At the DFT (r2SCAN) level, an O vacancy with added H near the interface of Al2O3 on Ga-terminated GaAs(001) (0.1 Å into the amorphous Al2O3 from interface 1, the upper cation-terminated (001) face of GaAs against Al2O3) (remark: one site in one model; includes a wider rearrangement of the stack; a lower structure may be missing; not checked against measurements) shows a H binding energy relative to the gas-phase atom (positive when bound, electron chemical potential at the GaAs CBM) of 1.82 eV.

At the RPBE-D3//r2SCAN+rVV10 level, EtSH adsorbed on Si(100)-(2×1), with one Br on each dimer atom (molecular adsorbate, areal density 0.85 nm⁻²) (remark: not checked against measurements) shows an E_slab+ads − E_slab − E_ads,free of -0.30 eV.